Be2B, (111) slab, about 11 Å thick, with Mn for the outermost Be
functional: RPBE
WF: 3.11 eV